Computed values

Compound	Symmetry	Theory	Mean atomic volume [Å³/atom]
Xe	No. 194	r²SCAN+D3(BJ)	61.2